Relaxed structures from a DFT study of Ir(Me-amd)(CO)2 adsorbed on Ir(111) precovered with 1.9 Me-amd per nm²

They can include metastable forms and reference structures, such as a clean host or a free molecule. Learned potentials proposed many of the starting structures, and made any amorphous part.

A slab (C18H36Ir151N8O2), relaxed in rev-vdW-DF2 with the first 100 atoms held:
215
Lattice="13.643 0 0 -6.8215 11.8152 0 0 0 30" pbc="T T F"
Ir 1.364 0.788 6
Ir 4.093 0.788 6
Ir 6.821 0.788 6
Ir 9.55 0.788 6
Ir 12.279 0.788 6
Ir 0 3.151 6
Ir 2.729 3.151 6
Ir 5.457 3.151 6
Ir 8.186 3.151 6
Ir 10.914 3.151 6
Ir -1.364 5.514 6
Ir 1.364 5.514 6
Ir 4.093 5.514 6
Ir 6.822 5.514 6
Ir 9.55 5.514 6
Ir -2.729 7.877 6
Ir 0 7.877 6
Ir 2.729 7.877 6
Ir 5.457 7.877 6
Ir 8.186 7.877 6
Ir -4.093 10.24 6
Ir -1.364 10.24 6
Ir 1.364 10.24 6
Ir 4.093 10.24 6
Ir 6.822 10.24 6
Ir 0 0 8.228
Ir 2.729 0 8.228
Ir 5.457 0 8.228
Ir 8.186 0 8.228
Ir 10.914 0 8.228
Ir -1.364 2.363 8.228
Ir 1.364 2.363 8.228
Ir 4.093 2.363 8.228
Ir 6.822 2.363 8.228
Ir 9.55 2.363 8.228
Ir -2.729 4.726 8.228
Ir 0 4.726 8.228
Ir 2.729 4.726 8.228
Ir 5.457 4.726 8.228
Ir 8.186 4.726 8.228
Ir -4.093 7.089 8.228
Ir -1.364 7.089 8.228
Ir 1.364 7.089 8.228
Ir 4.093 7.089 8.228
Ir 6.821 7.089 8.228
Ir -5.457 9.452 8.228
Ir -2.729 9.452 8.228
Ir 0 9.452 8.228
Ir 2.729 9.452 8.228
Ir 5.457 9.452 8.228
Ir 0 1.575 10.456
Ir 2.729 1.575 10.456
Ir 5.457 1.575 10.456
Ir 8.186 1.575 10.456
Ir 10.914 1.575 10.456
Ir -1.364 3.938 10.456
Ir 1.364 3.938 10.456
Ir 4.093 3.938 10.456
Ir 6.822 3.938 10.456
Ir 9.55 3.938 10.456
Ir -2.729 6.301 10.456
Ir 0 6.301 10.456
Ir 2.729 6.301 10.456
Ir 5.457 6.301 10.456
Ir 8.186 6.301 10.456
Ir -4.093 8.665 10.456
Ir -1.364 8.665 10.456
Ir 1.364 8.665 10.456
Ir 4.093 8.665 10.456
Ir 6.821 8.665 10.456
Ir -5.457 11.027 10.456
Ir -2.729 11.027 10.456
Ir 0 11.027 10.456
Ir 2.729 11.027 10.456
Ir 5.457 11.027 10.456
Ir 1.364 0.788 12.684
Ir 4.093 0.788 12.684
Ir 6.821 0.788 12.684
Ir 9.55 0.788 12.684
Ir 12.279 0.788 12.684
Ir 0 3.151 12.684
Ir 2.729 3.151 12.684
Ir 5.457 3.151 12.684
Ir 8.186 3.151 12.684
Ir 10.914 3.151 12.684
Ir -1.364 5.514 12.684
Ir 1.364 5.514 12.684
Ir 4.093 5.514 12.684
Ir 6.822 5.514 12.684
Ir 9.55 5.514 12.684
Ir -2.729 7.877 12.684
Ir 0 7.877 12.684
Ir 2.729 7.877 12.684
Ir 5.457 7.877 12.684
Ir 8.186 7.877 12.684
Ir -4.093 10.24 12.684
Ir -1.364 10.24 12.684
Ir 1.364 10.24 12.684
Ir 4.093 10.24 12.684
Ir 6.822 10.24 12.684
Ir 0.004 0 14.923
Ir 1.364 2.342 14.934
Ir -1.343 2.354 14.906
Ir 4.095 2.353 14.922
Ir 6.811 2.354 14.906
Ir 9.549 2.383 14.904
Ir 0.007 4.742 14.915
Ir 2.729 4.742 14.915
Ir 5.455 4.726 14.884
Ir 8.188 4.726 14.915
Ir 10.898 4.713 14.908
Ir -1.344 7.076 14.911
Ir 1.365 7.091 14.921
Ir 4.078 7.085 14.913
Ir 6.83 7.082 14.909
Ir 9.536 7.08 14.909
Ir -5.455 9.452 14.885
Ir -2.722 9.46 14.901
Ir 0.003 9.464 14.893
Ir 2.73 9.455 14.883
Ir 5.458 9.466 14.91
Ir -4.08 11.808 14.928
Ir -1.363 11.813 14.898
Ir 1.357 11.813 14.886
Ir 4.107 11.806 14.916
Ir 8.209 1.574 17.045
Ir 10.886 1.59 17.039
Ir -2.712 6.322 17.045
Ir -1.342 8.637 17.042
Ir 2.723 1.577 17.11
Ir -1.37 3.94 17.052
Ir 1.375 3.912 17.056
Ir 4.097 3.95 17.073
Ir 6.788 3.949 17.055
Ir 5.455 6.301 17.056
Ir -4.107 8.657 17.064
Ir 1.373 8.717 17.067
Ir 4.084 8.667 17.058
Ir 6.819 8.671 17.057
Ir -5.44 10.994 17.075
Ir 2.709 11.025 17.071
Ir -0.026 1.573 17.195
Ir 5.484 1.605 17.155
Ir 9.548 3.96 17.198
Ir 0.003 6.284 17.205
Ir 2.722 6.305 17.207
Ir 8.185 6.307 17.197
Ir -2.722 10.965 17.176
Ir 0.005 11.047 17.22
Ir 5.444 11.037 17.199
C -0.73 11.487 19.15
N 5.716 1.133 19.19
N -0.256 1.49 19.243
N -2.114 10.918 19.203
N 5.476 11.24 19.244
N 9.434 4.128 19.256
N 8.282 6.167 19.253
N 0.194 6.264 19.261
N 2.536 6.355 19.256
H 10.194 2.188 19.431
H -1.835 5.787 19.427
H 4.608 6.13 19.434
H 6.989 7.804 19.401
H 1.031 3.116 19.46
H -1.629 8.886 19.485
H 4.927 9.248 19.471
H 7.61 1.979 19.596
Ir 3.719 0.838 19.729
H -3.322 9.327 19.827
C 12.684 0.541 19.872
H 6.212 3.051 19.862
C 8.919 5.186 19.898
C 1.366 6.391 19.901
C -2.282 9.665 19.933
C 6.574 2.019 19.981
C 0.194 2.65 20.001
C 7.67 7.232 20.049
C 4.861 10.185 20.042
C 10.049 3.078 20.063
H -0.6 3.414 20.077
C -1.017 6.139 20.073
C 3.759 6.456 20.054
H 0.383 9.96 20.181
H 3.786 10.378 20.227
H 1.158 11.546 20.177
C 0.189 11.037 20.27
H 11.039 3.384 20.442
H 3.952 7.498 20.363
H 8.419 7.944 20.442
C 3.348 2.473 20.532
H -1.33 7.104 20.51
C -4.592 11.811 20.463
H 9.417 2.788 20.921
H -0.886 5.413 20.895
H 3.721 5.81 20.942
H 7.078 6.826 20.888
H 6.553 1.737 21.047
H 0.544 2.379 21.009
H -2.035 9.795 21.001
H 5.384 10.045 21.002
O -5.349 11.155 21.057
O 3.205 3.433 21.176
C 12.278 0.726 21.319
H -0.244 11.252 21.267
C 9.08 5.282 21.401
C 1.372 6.597 21.401
H 11.261 0.34 21.473
H 12.282 1.78 21.607
H 10.005 4.797 21.732
H 9.115 6.327 21.727
H 2.167 7.295 21.689
H 0.422 7.009 21.754
H 8.241 4.795 21.927
H 1.556 5.648 21.933
H 12.95 0.183 22

A slab (C18H36Ir151N8O2), relaxed in rev-vdW-DF2 with the first 100 atoms held:
215
Lattice="13.643 0 0 -6.8215 11.8152 0 0 0 30" pbc="T T F"
Ir 1.364 0.788 6
Ir 4.093 0.788 6
Ir 6.821 0.788 6
Ir 9.55 0.788 6
Ir 12.279 0.788 6
Ir 0 3.151 6
Ir 2.729 3.151 6
Ir 5.457 3.151 6
Ir 8.186 3.151 6
Ir 10.914 3.151 6
Ir -1.364 5.514 6
Ir 1.364 5.514 6
Ir 4.093 5.514 6
Ir 6.822 5.514 6
Ir 9.55 5.514 6
Ir -2.729 7.877 6
Ir 0 7.877 6
Ir 2.729 7.877 6
Ir 5.457 7.877 6
Ir 8.186 7.877 6
Ir -4.093 10.24 6
Ir -1.364 10.24 6
Ir 1.364 10.24 6
Ir 4.093 10.24 6
Ir 6.822 10.24 6
Ir 0 0 8.228
Ir 2.729 0 8.228
Ir 5.457 0 8.228
Ir 8.186 0 8.228
Ir 10.914 0 8.228
Ir -1.364 2.363 8.228
Ir 1.364 2.363 8.228
Ir 4.093 2.363 8.228
Ir 6.822 2.363 8.228
Ir 9.55 2.363 8.228
Ir -2.729 4.726 8.228
Ir 0 4.726 8.228
Ir 2.729 4.726 8.228
Ir 5.457 4.726 8.228
Ir 8.186 4.726 8.228
Ir -4.093 7.089 8.228
Ir -1.364 7.089 8.228
Ir 1.364 7.089 8.228
Ir 4.093 7.089 8.228
Ir 6.821 7.089 8.228
Ir -5.457 9.452 8.228
Ir -2.729 9.452 8.228
Ir 0 9.452 8.228
Ir 2.729 9.452 8.228
Ir 5.457 9.452 8.228
Ir 0 1.575 10.456
Ir 2.729 1.575 10.456
Ir 5.457 1.575 10.456
Ir 8.186 1.575 10.456
Ir 10.914 1.575 10.456
Ir -1.364 3.938 10.456
Ir 1.364 3.938 10.456
Ir 4.093 3.938 10.456
Ir 6.822 3.938 10.456
Ir 9.55 3.938 10.456
Ir -2.729 6.301 10.456
Ir 0 6.301 10.456
Ir 2.729 6.301 10.456
Ir 5.457 6.301 10.456
Ir 8.186 6.301 10.456
Ir -4.093 8.665 10.456
Ir -1.364 8.665 10.456
Ir 1.364 8.665 10.456
Ir 4.093 8.665 10.456
Ir 6.821 8.665 10.456
Ir -5.457 11.027 10.456
Ir -2.729 11.027 10.456
Ir 0 11.027 10.456
Ir 2.729 11.027 10.456
Ir 5.457 11.027 10.456
Ir 1.364 0.788 12.684
Ir 4.093 0.788 12.684
Ir 6.821 0.788 12.684
Ir 9.55 0.788 12.684
Ir 12.279 0.788 12.684
Ir 0 3.151 12.684
Ir 2.729 3.151 12.684
Ir 5.457 3.151 12.684
Ir 8.186 3.151 12.684
Ir 10.914 3.151 12.684
Ir -1.364 5.514 12.684
Ir 1.364 5.514 12.684
Ir 4.093 5.514 12.684
Ir 6.822 5.514 12.684
Ir 9.55 5.514 12.684
Ir -2.729 7.877 12.684
Ir 0 7.877 12.684
Ir 2.729 7.877 12.684
Ir 5.457 7.877 12.684
Ir 8.186 7.877 12.684
Ir -4.093 10.24 12.684
Ir -1.364 10.24 12.684
Ir 1.364 10.24 12.684
Ir 4.093 10.24 12.684
Ir 6.822 10.24 12.684
Ir 0.003 0 14.923
Ir 1.363 2.342 14.934
Ir -1.344 2.353 14.906
Ir 4.094 2.354 14.922
Ir 6.811 2.353 14.906
Ir 9.548 2.384 14.907
Ir 0.008 4.742 14.912
Ir 2.729 4.742 14.915
Ir 5.454 4.727 14.884
Ir 8.187 4.725 14.909
Ir 10.897 4.715 14.907
Ir -1.345 7.076 14.911
Ir 1.365 7.091 14.921
Ir 4.078 7.084 14.915
Ir 6.832 7.08 14.912
Ir 9.537 7.078 14.908
Ir -5.455 9.452 14.886
Ir -2.722 9.46 14.899
Ir 0.003 9.465 14.893
Ir 2.731 9.455 14.884
Ir 5.458 9.465 14.909
Ir -4.081 11.809 14.927
Ir -1.363 11.812 14.898
Ir 1.357 11.813 14.887
Ir 4.108 11.805 14.915
Ir 10.885 1.589 17.039
Ir -1.368 3.942 17.047
Ir -2.712 6.323 17.046
Ir -1.342 8.638 17.042
Ir 2.722 1.579 17.11
Ir 8.209 1.575 17.05
Ir 1.375 3.912 17.056
Ir 6.789 3.949 17.053
Ir 4.098 3.951 17.073
Ir 5.458 6.301 17.061
Ir -4.105 8.657 17.061
Ir 1.373 8.718 17.067
Ir 4.083 8.667 17.058
Ir 6.82 8.669 17.057
Ir -5.44 10.995 17.074
Ir 2.709 11.025 17.073
Ir -0.026 1.572 17.197
Ir 5.482 1.605 17.152
Ir 9.55 3.954 17.197
Ir 0.002 6.284 17.204
Ir 2.72 6.306 17.207
Ir 8.183 6.309 17.201
Ir -2.723 10.965 17.176
Ir 0.004 11.05 17.224
Ir 5.445 11.035 17.197
N 5.693 1.136 19.188
N -0.272 1.489 19.244
N -2.118 10.913 19.206
N 5.496 11.222 19.242
C -0.739 11.494 19.152
N 9.447 4.122 19.253
N 8.286 6.157 19.255
N 0.184 6.263 19.259
N 2.526 6.352 19.256
H 10.82 2.562 19.41
H -1.848 5.792 19.422
H 4.595 6.123 19.435
H 7.599 8.127 19.427
H 0.964 3.156 19.467
H -1.619 8.885 19.483
H 5.042 9.207 19.477
H 7.568 2.018 19.6
Ir 3.696 0.824 19.723
H -3.315 9.311 19.828
C 12.682 0.529 19.871
H 6.148 3.059 19.872
C 8.8 5.103 19.897
C 1.355 6.388 19.901
C -2.278 9.658 19.933
C 6.531 2.034 19.986
C 0.141 2.663 20.006
C 4.919 10.144 20.039
C 10.127 3.112 20.061
H -0.679 3.398 20.086
C -1.029 6.138 20.07
C 3.747 6.449 20.056
C 7.71 7.235 20.061
H 0.386 9.979 20.188
H 3.834 10.288 20.204
H 1.147 11.572 20.181
C 0.182 11.055 20.275
H 6.706 6.971 20.442
H 3.942 7.491 20.367
H 9.428 2.371 20.493
C 3.309 2.458 20.519
H -1.339 7.102 20.51
C -4.613 11.787 20.453
H 10.705 3.57 20.881
H -0.902 5.407 20.887
H 3.707 5.801 20.943
H 8.359 7.505 20.911
H 0.499 2.398 21.013
H -2.03 9.787 21
H 5.433 10.037 21.008
O -5.367 11.127 21.045
H 6.513 1.748 21.051
O 3.159 3.422 21.157
C 12.266 0.711 21.316
H -0.253 11.268 21.27
C 8.639 5.012 21.4
C 1.359 6.589 21.401
H 11.272 0.275 21.477
H 12.215 1.769 21.586
H 8.638 3.97 21.735
H 7.694 5.467 21.718
H 2.156 7.282 21.693
H 0.41 7.006 21.753
H 9.454 5.534 21.928
H 1.535 5.638 21.931
H 12.967 0.216 22.005

A slab (C18H36Ir151N8O2), relaxed in rev-vdW-DF2 with the first 100 atoms held:
215
Lattice="13.643 0 0 -6.8215 11.8152 0 0 0 30" pbc="T T F"
Ir 1.364 0.788 6
Ir 4.093 0.788 6
Ir 6.821 0.788 6
Ir 9.55 0.788 6
Ir 12.279 0.788 6
Ir 0 3.151 6
Ir 2.729 3.151 6
Ir 5.457 3.151 6
Ir 8.186 3.151 6
Ir 10.914 3.151 6
Ir -1.364 5.514 6
Ir 1.364 5.514 6
Ir 4.093 5.514 6
Ir 6.822 5.514 6
Ir 9.55 5.514 6
Ir -2.729 7.877 6
Ir 0 7.877 6
Ir 2.729 7.877 6
Ir 5.457 7.877 6
Ir 8.186 7.877 6
Ir -4.093 10.24 6
Ir -1.364 10.24 6
Ir 1.364 10.24 6
Ir 4.093 10.24 6
Ir 6.822 10.24 6
Ir 0 0 8.228
Ir 2.729 0 8.228
Ir 5.457 0 8.228
Ir 8.186 0 8.228
Ir 10.914 0 8.228
Ir -1.364 2.363 8.228
Ir 1.364 2.363 8.228
Ir 4.093 2.363 8.228
Ir 6.822 2.363 8.228
Ir 9.55 2.363 8.228
Ir -2.729 4.726 8.228
Ir 0 4.726 8.228
Ir 2.729 4.726 8.228
Ir 5.457 4.726 8.228
Ir 8.186 4.726 8.228
Ir -4.093 7.089 8.228
Ir -1.364 7.089 8.228
Ir 1.364 7.089 8.228
Ir 4.093 7.089 8.228
Ir 6.821 7.089 8.228
Ir -5.457 9.452 8.228
Ir -2.729 9.452 8.228
Ir 0 9.452 8.228
Ir 2.729 9.452 8.228
Ir 5.457 9.452 8.228
Ir 0 1.575 10.456
Ir 2.729 1.575 10.456
Ir 5.457 1.575 10.456
Ir 8.186 1.575 10.456
Ir 10.914 1.575 10.456
Ir -1.364 3.938 10.456
Ir 1.364 3.938 10.456
Ir 4.093 3.938 10.456
Ir 6.822 3.938 10.456
Ir 9.55 3.938 10.456
Ir -2.729 6.301 10.456
Ir 0 6.301 10.456
Ir 2.729 6.301 10.456
Ir 5.457 6.301 10.456
Ir 8.186 6.301 10.456
Ir -4.093 8.665 10.456
Ir -1.364 8.665 10.456
Ir 1.364 8.665 10.456
Ir 4.093 8.665 10.456
Ir 6.821 8.665 10.456
Ir -5.457 11.027 10.456
Ir -2.729 11.027 10.456
Ir 0 11.027 10.456
Ir 2.729 11.027 10.456
Ir 5.457 11.027 10.456
Ir 1.364 0.788 12.684
Ir 4.093 0.788 12.684
Ir 6.821 0.788 12.684
Ir 9.55 0.788 12.684
Ir 12.279 0.788 12.684
Ir 0 3.151 12.684
Ir 2.729 3.151 12.684
Ir 5.457 3.151 12.684
Ir 8.186 3.151 12.684
Ir 10.914 3.151 12.684
Ir -1.364 5.514 12.684
Ir 1.364 5.514 12.684
Ir 4.093 5.514 12.684
Ir 6.822 5.514 12.684
Ir 9.55 5.514 12.684
Ir -2.729 7.877 12.684
Ir 0 7.877 12.684
Ir 2.729 7.877 12.684
Ir 5.457 7.877 12.684
Ir 8.186 7.877 12.684
Ir -4.093 10.24 12.684
Ir -1.364 10.24 12.684
Ir 1.364 10.24 12.684
Ir 4.093 10.24 12.684
Ir 6.822 10.24 12.684
Ir 8.191 0.012 14.907
Ir 10.915 0 14.887
Ir 1.381 2.349 14.914
Ir 6.845 2.348 14.93
Ir -1.351 2.363 14.869
Ir 4.084 2.35 14.911
Ir 9.547 2.358 14.904
Ir -2.722 4.744 14.914
Ir -0.003 4.744 14.914
Ir 2.734 4.721 14.881
Ir 5.467 4.74 14.918
Ir 8.189 4.724 14.886
Ir -4.076 7.083 14.915
Ir -1.364 7.088 14.906
Ir 1.351 7.081 14.909
Ir 4.115 7.084 14.92
Ir 6.822 7.093 14.917
Ir 0.005 9.448 14.875
Ir 2.749 9.443 14.882
Ir 8.165 9.442 14.917
Ir -2.732 9.473 14.912
Ir -4.098 11.812 14.916
Ir -1.382 11.809 14.916
Ir 6.8 11.799 14.914
Ir 5.479 9.461 14.951
Ir -1.354 8.691 17.045
Ir 0.003 11.005 17.048
Ir 0.002 1.604 17.053
Ir 5.472 1.602 17.061
Ir 10.914 1.623 17.076
Ir -1.362 3.899 17.062
Ir 1.368 3.947 17.056
Ir 4.084 3.936 17.06
Ir 6.835 3.94 17.078
Ir 9.551 3.944 17.069
Ir 2.725 6.294 17.052
Ir 8.205 6.276 17.055
Ir -4.087 8.662 17.058
Ir 1.361 8.671 17.063
Ir 4.056 8.65 17.065
Ir -5.48 11.009 17.054
Ir 2.7 10.969 17.055
Ir 2.735 1.581 17.198
Ir 8.167 1.595 17.232
Ir -2.717 6.304 17.192
Ir 0.001 6.296 17.19
Ir 5.449 6.293 17.204
Ir 6.816 8.648 17.212
Ir -2.732 11.038 17.198
Ir 5.457 11.079 17.389
Ir 10.379 0.166 19.243
N 2.788 1.397 19.247
N -2.499 6.333 19.247
N -0.161 6.372 19.239
N 5.511 6.451 19.257
N 6.833 8.386 19.262
N -2.855 11.188 19.252
C 5.59 11.75 19.251
N 8.414 1.216 19.356
H 2.077 3.353 19.435
H 4.1 4.915 19.385
H 1.892 6.05 19.418
H -5.729 10.17 19.435
H 9.119 5.882 19.46
H -1.468 9.636 19.45
H 0.261 11.42 19.5
H 7.698 3.938 19.785
C 3.271 0.326 19.887
H 6.357 1.171 19.942
C -1.328 6.48 19.881
C 6.214 7.388 19.904
C 7.275 0.56 20.018
C 2.143 2.44 20.046
C 9.924 6.353 20.043
C 1.071 6.465 20.02
O 13.204 0.237 20.101
C 8.967 2.27 20.127
H -1.952 3.493 20.054
C 4.761 5.481 20.055
C 7.568 9.351 20.077
C -2.251 10.125 20.051
H 1.337 7.515 20.248
N 10.227 2.042 20.318
H 1.115 2.152 20.327
H -4.039 7.386 20.264
H -2.989 9.346 20.318
H 5.427 4.747 20.545
H 8.461 8.892 20.54
C 3.268 10.595 20.455
C 8.12 3.378 20.643
H 4.137 5.975 20.82
C 11.21 2.934 20.881
H 6.941 9.786 20.869
H 2.726 2.677 20.952
H 10.039 5.804 20.991
H 1.008 5.886 20.957
H -1.784 10.511 20.973
H 7.517 0.353 21.078
O 3.149 9.655 21.136
H 7.272 2.964 21.212
H 8.68 4.064 21.287
C 2.993 0.185 21.369
H 11.985 2.335 21.379
C -1.312 6.803 21.361
C 6.306 7.33 21.414
H 1.993 0.571 21.6
H 10.771 3.645 21.598
H -0.477 7.474 21.596
H -2.237 7.3 21.671
H -3.797 10.952 21.68
H 6.129 6.32 21.793
H 7.295 7.652 21.761
H 5.559 8.002 21.87
H 3.724 0.742 21.979
H -1.192 5.896 21.977

A slab (C18H36Ir151N8O2), relaxed in rev-vdW-DF2 with the first 100 atoms held:
215
Lattice="13.643 0 0 -6.8215 11.8152 0 0 0 30" pbc="T T F"
Ir 1.364 0.788 6
Ir 4.093 0.788 6
Ir 6.821 0.788 6
Ir 9.55 0.788 6
Ir 12.279 0.788 6
Ir 0 3.151 6
Ir 2.729 3.151 6
Ir 5.457 3.151 6
Ir 8.186 3.151 6
Ir 10.914 3.151 6
Ir -1.364 5.514 6
Ir 1.364 5.514 6
Ir 4.093 5.514 6
Ir 6.822 5.514 6
Ir 9.55 5.514 6
Ir -2.729 7.877 6
Ir 0 7.877 6
Ir 2.729 7.877 6
Ir 5.457 7.877 6
Ir 8.186 7.877 6
Ir -4.093 10.24 6
Ir -1.364 10.24 6
Ir 1.364 10.24 6
Ir 4.093 10.24 6
Ir 6.822 10.24 6
Ir 0 0 8.228
Ir 2.729 0 8.228
Ir 5.457 0 8.228
Ir 8.186 0 8.228
Ir 10.914 0 8.228
Ir -1.364 2.363 8.228
Ir 1.364 2.363 8.228
Ir 4.093 2.363 8.228
Ir 6.822 2.363 8.228
Ir 9.55 2.363 8.228
Ir -2.729 4.726 8.228
Ir 0 4.726 8.228
Ir 2.729 4.726 8.228
Ir 5.457 4.726 8.228
Ir 8.186 4.726 8.228
Ir -4.093 7.089 8.228
Ir -1.364 7.089 8.228
Ir 1.364 7.089 8.228
Ir 4.093 7.089 8.228
Ir 6.821 7.089 8.228
Ir -5.457 9.452 8.228
Ir -2.729 9.452 8.228
Ir 0 9.452 8.228
Ir 2.729 9.452 8.228
Ir 5.457 9.452 8.228
Ir 0 1.575 10.456
Ir 2.729 1.575 10.456
Ir 5.457 1.575 10.456
Ir 8.186 1.575 10.456
Ir 10.914 1.575 10.456
Ir -1.364 3.938 10.456
Ir 1.364 3.938 10.456
Ir 4.093 3.938 10.456
Ir 6.822 3.938 10.456
Ir 9.55 3.938 10.456
Ir -2.729 6.301 10.456
Ir 0 6.301 10.456
Ir 2.729 6.301 10.456
Ir 5.457 6.301 10.456
Ir 8.186 6.301 10.456
Ir -4.093 8.665 10.456
Ir -1.364 8.665 10.456
Ir 1.364 8.665 10.456
Ir 4.093 8.665 10.456
Ir 6.821 8.665 10.456
Ir -5.457 11.027 10.456
Ir -2.729 11.027 10.456
Ir 0 11.027 10.456
Ir 2.729 11.027 10.456
Ir 5.457 11.027 10.456
Ir 1.364 0.788 12.684
Ir 4.093 0.788 12.684
Ir 6.821 0.788 12.684
Ir 9.55 0.788 12.684
Ir 12.279 0.788 12.684
Ir 0 3.151 12.684
Ir 2.729 3.151 12.684
Ir 5.457 3.151 12.684
Ir 8.186 3.151 12.684
Ir 10.914 3.151 12.684
Ir -1.364 5.514 12.684
Ir 1.364 5.514 12.684
Ir 4.093 5.514 12.684
Ir 6.822 5.514 12.684
Ir 9.55 5.514 12.684
Ir -2.729 7.877 12.684
Ir 0 7.877 12.684
Ir 2.729 7.877 12.684
Ir 5.457 7.877 12.684
Ir 8.186 7.877 12.684
Ir -4.093 10.24 12.684
Ir -1.364 10.24 12.684
Ir 1.364 10.24 12.684
Ir 4.093 10.24 12.684
Ir 6.822 10.24 12.684
Ir 10.914 0.016 14.918
Ir 6.811 2.347 14.896
Ir 9.568 2.349 14.911
Ir -1.36 2.363 14.91
Ir 1.378 2.359 14.896
Ir 4.105 2.352 14.912
Ir -2.713 4.712 14.908
Ir -0.01 4.714 14.917
Ir 2.735 4.73 14.879
Ir 5.458 4.744 14.905
Ir 8.188 4.737 14.897
Ir -1.366 7.088 14.881
Ir 1.371 7.093 14.886
Ir 9.529 7.073 14.911
Ir 2.747 9.444 14.92
Ir 5.454 9.45 14.916
Ir 8.171 9.44 14.921
Ir -2.73 9.463 14.906
Ir 0.001 9.47 14.897
Ir -6.817 11.813 14.876
Ir -4.078 11.807 14.919
Ir -1.364 11.806 14.901
Ir 1.354 11.803 14.892
Ir 4.116 7.104 14.96
Ir 6.82 7.108 14.965
Ir 6.832 3.901 17.03
Ir 9.534 3.933 17.043
Ir 0.038 1.559 17.054
Ir 2.713 1.602 17.1
Ir 5.482 1.592 17.142
Ir 8.205 1.569 17.053
Ir 1.387 3.937 17.069
Ir 4.07 3.938 17.057
Ir -2.713 6.315 17.05
Ir 0.011 6.315 17.064
Ir 2.694 6.295 17.068
Ir -4.091 8.642 17.059
Ir -1.353 8.627 17.057
Ir 1.345 8.672 17.067
Ir -5.469 11.045 17.068
Ir 2.703 11.029 17.059
Ir 5.47 11.074 17.052
Ir 10.923 1.599 17.2
Ir -1.363 3.952 17.184
Ir 5.468 6.241 17.183
Ir 8.192 6.265 17.186
Ir 4.082 8.681 17.189
Ir 6.808 8.714 17.199
Ir -2.739 10.963 17.179
Ir -0.016 11.046 17.256
N 5.62 1.156 19.194
N 11.11 1.751 19.245
N -1.399 3.795 19.235
N 5.684 6.008 19.224
N 8.023 6.015 19.226
N 4.247 8.814 19.242
N 6.587 8.846 19.243
N -2.194 10.938 19.221
C -0.819 11.517 19.18
H 9.864 0.096 19.429
H -0.757 5.776 19.431
H 3.622 6.276 19.44
H 2.202 8.423 19.435
H 8.605 8.425 19.443
H -3.575 6.367 19.474
H -1.675 8.912 19.581
Ir 3.586 0.884 19.688
H 7.505 2.027 19.653
H 6.083 3.082 19.829
C 6.853 5.817 19.847
C 11.792 2.713 19.879
C 5.416 8.95 19.879
H -3.374 9.352 19.882
C 10.607 0.633 20.036
C 6.451 2.061 19.993
C -0.76 4.849 20.024
H 9.548 4.77 20.047
C 4.455 5.813 19.986
C 9.252 5.836 19.993
C 3.024 8.835 20.042
C -2.346 9.702 19.985
H 4.213 4.746 20.086
C 7.798 8.848 20.053
C 1.839 0.431 20.172
H 0.294 4.604 20.252
H 2.737 9.861 20.328
H 0.276 10.021 20.273
C 0.071 11.097 20.332
H 1.029 11.624 20.269
H 4.595 11.735 20.278
H -5.554 9.864 20.351
O 0.771 0.297 20.615
C 3.195 2.44 20.609
H 10.119 0.969 20.968
H -1.304 5.045 20.962
H 9.169 6.248 21.013
H 4.506 6.269 20.988
H 3.113 8.219 20.952
H 7.695 8.231 20.961
H 6.388 1.812 21.066
H -2.12 9.873 21.05
O 2.935 3.306 21.346
C 6.872 5.338 21.285
H -0.398 11.323 21.309
C 12.07 2.571 21.36
H 7.682 4.611 21.43
C 5.426 9.238 21.367
H 12.138 1.517 21.646
H -0.62 3.043 21.622
H 5.934 4.849 21.563
H 6.268 9.89 21.626
H 4.505 9.739 21.682
H 11.28 3.042 21.968
H 7.044 6.166 21.993
H 5.52 8.312 21.959
